Simulation summary

r2SCAN meta-GGA run on Er5NiS4 (I4/m), (001) surface finished: adsorption energy of intact NH3 (r²SCAN) = -1.01 eV
r2SCAN meta-GGA run on Ni2Se (Cmcm), (010) surface finished: adsorption energy of intact NH3 (r²SCAN) = -0.10 eV
r2SCAN meta-GGA run on CrB-type YbSi, (010) surface finished: adsorption energy of intact NH3 (r²SCAN) = -0.79 eV
r2SCAN meta-GGA run on Re4As5S4 (F-43m), (100) surface finished: adsorption energy of intact NH3 (r²SCAN) = -1.20 eV
r2SCAN meta-GGA run on Sc3InS (Pnma), (101) surface finished: adsorption energy of intact NH3 (r²SCAN) = -1.13 eV
r2SCAN meta-GGA run on YScZn (Pnma), (010) surface finished: adsorption energy of intact NH3 (r²SCAN) = -1.01 eV
r2SCAN meta-GGA run on SrGaGe (P63/mmc), (10-14) surface finished: adsorption energy of intact NH3 (r²SCAN) = -0.80 eV
r2SCAN meta-GGA run on LuPb2 (I4/mmm), (110) surface finished: adsorption energy of intact NH3 (r²SCAN) = -1.13 eV
r2SCAN meta-GGA run on ScCoAl (Amm2), (100) surface finished: adsorption energy of intact NH3 (r²SCAN) = -0.95 eV
r2SCAN meta-GGA run on Cs2Mo3As3 (P-6m2), (10-10) surface finished: adsorption energy of intact NH3 (r²SCAN) = -0.52 eV
r2SCAN meta-GGA run on ScSnO (P4/nmm), (102) surface finished: adsorption energy of intact NH3 (r²SCAN) = -1.26 eV
r2SCAN meta-GGA run on GaAlBi2 (I-42d), (110) surface finished: adsorption energy of intact NH3 (r²SCAN) = -1.28 eV
r2SCAN meta-GGA run on Sc4As2O (I4/mmm), (101) surface finished: adsorption energy of intact NH3 (r²SCAN) = -1.09 eV
r2SCAN meta-GGA run on ZrSn2 (P6222), (11-21) surface finished: adsorption energy of intact NH3 (r²SCAN) = -1.29 eV
r2SCAN meta-GGA run on Sc3AsS2 (Immm), (103) surface finished: adsorption energy of intact NH3 (r²SCAN) = -0.90 eV
r2SCAN meta-GGA run on Ba2CuZn (Amm2), (001) surface finished: adsorption energy of intact NH3 (r²SCAN) = -0.51 eV
r2SCAN meta-GGA run on Nb4O5 (Cmmm), (010) surface finished: adsorption energy of intact NH3 (r²SCAN) = -0.94 eV
r2SCAN meta-GGA run on HoCo2Ga3 (Cmcm), (010) surface finished: adsorption energy of intact NH3 (r²SCAN) = -1.01 eV
r2SCAN meta-GGA run on PrCu3Ga2 (Cmmm), (110) surface finished: adsorption energy of intact NH3 (r²SCAN) = -0.82 eV
r2SCAN meta-GGA run on alpha-Ti (P63/mmc), (0001) surface finished: adsorption energy of intact NH3 (r²SCAN) = -1.00 eV
r2SCAN meta-GGA run on Ho5ZnIn4 (P4/mmm), (110) surface finished: adsorption energy of intact NH3 (r²SCAN) = -1.13 eV
r2SCAN meta-GGA run on Zr2TaFe8Al (R3m), (0001) surface finished: adsorption energy of intact NH3 (r²SCAN) = -0.62 eV
r2SCAN meta-GGA run on YPb2 (P6/mmm), (10-10) surface finished: adsorption energy of intact NH3 (r²SCAN) = -0.19 eV
r2SCAN meta-GGA run on Zr23S32 (P1), (001) surface finished: adsorption energy of intact NH3 (r²SCAN) = -1.08 eV